Computed values

Calculations on Tl2SrPbBr6 (R3) with hybrid DFT (HSE06) yield a calculated VBM–CBM gap of 4.3 eV.

Calculations on CuAgIn4Sn4 (Amm2) with DFT-PBEsol yield a formation energy per atom of 0.0 eV per atom.

Calculations on MgZn5S2Se4 (No. 8) (uniaxial strain ∥ [001]: -1.5%, transverse dimensions constant) with DFT-PBEsol (remark: without LO-TO splitting) yield a highest phonon wavenumber at q = 0 (without LO–TO splitting) of 357 1/cm.

Calculations on MnSe (Pmc21) (on the lattice of MnS) with hybrid DFT (HSE06) yield a largest local spin magnetic moment μ_spin of 4.266 Bohr magnetons.

Calculations on Li2GeI4 (C2/m) (on the lattice of Li2SnI4) with HISS+SOC yield a calculated Eg^dir of 3.378 eV.

Calculations on Y6Pd2LiAg3 (No. 107) with DFT-PBEsol yield a volume of 22 A^3/atom.

Calculations on Zr2N2S (P-3m1) with revM06 yield a calculated Eg^dir of 4.340 eV.

With MACE-MPA-0+D3(BJ) (machine-learned potential), we obtain for LiBSnO4 (I-4) a bulk modulus B0 of 80 GPa.

With OFR2, we obtain for θ-Al2Cu (No. 140) a D(E) averaged from about 0.4 eV below to about 0.4 eV above EF of 0.320 states/eV per atom.

With MACE-MPA-0+D3(BJ) (machine-learned potential), we obtain for Be2C3 (No. 58) (remark: doubtful: it relaxed to a cell whose proportions differ from the given one's by over 8%) a lowest zone-center optical phonon frequency (negative if imaginary) of 202.4 1/cm.

With PET-OMAD-S (machine-learned potential), we obtain for Tl2Ga2AlSb5 (R3m) a formation energy per atom of 0.0 eV per atom.

With MACE-MPA-0 (machine-learned potential), we obtain for Zr4CN2O (No. 10) a formation energy per atom of -1.8 eV per atom.

With r²SCAN+D3(BJ)-ATM, we obtain for K2ZnCl4 (No. 139) a formation energy per atom of -1.9 eV per atom.

With DFT (r2SCAN), we obtain for monoclinic AgCNS (remark: doubtful: it relaxed to a cell whose proportions differ from the given one's by over 8%) an average electronic part of the relative permittivity of 4.404 and a n∞ (orientational average) of 2.099.

Calculations on TiCoRhCu (F-43m) with DFT (r2SCAN) yield a volume of 13 A^3/atom.

Calculations on stannite Cu2ZnSiTe4 (I-42m) (+2.4% biaxial strain in the (100) plane) with HISS+SOC yield a calculated VBM–CBM gap of 1.1 eV. In experiments on unstrained Cu2ZnSiTe4 (stannite, I-42m), the band gap is 1.47 eV (300 K, direct).

Calculations on PdNiGeSi (No. 26) with AM05 yield a D(E) averaged from about 0.2 eV below to about 0.2 eV above EF of 0.278 states/eV per atom.

Calculations on AgHg2InTe4 (No. 121) with PET-OMAD-S (machine-learned potential) yield a c44 of 17.83 GPa, a νH of 0.364, a longitudinal wave velocity of the polycrystalline aggregate of 2.876 km s⁻¹, a vt (polycrystal) of 1.330 km s⁻¹ and an elastic-constant Debye temperature TD of 137.8 K.

With DFT (LDA), we obtain for V2NbCN2 (No. 44) (remark: doubtful: it includes the strain energy of another functional's geometry) a formation energy per atom of -1.0 eV per atom.

With HISS+SOC, we obtain for Ba2RhPd (No. 160) (under uniaxial strain of +0.75% in the [1-100] direction) a calculated VBM–CBM gap of 0.0 eV.

With DFT-PBEsol, we obtain for MgCu2HfTe4 (No. 121) ((001)-plane biaxial strain: -3%) (remark: without LO-TO splitting) a highest phonon wavenumber at q = 0 (without LO–TO splitting) of 260 1/cm.

With vdW-DF3-opt1, we obtain for Ca2AuSb (No. 123) a D(E) averaged from about 0.2 eV below to about 0.2 eV above EF of 0.299 states/eV per atom and an avg. Fermi velocity vF of 6.677 10⁵ m/s.

With hybrid DFT (HSE06), we obtain for Cs2RbI3 (P-3m1) a calculated Eg^dir of 4.816 eV.

Calculations on YAgSe2 (No. 25) with SevenNet-l3i5 (machine-learned potential) yield a formation energy per atom of -1.1 eV per atom.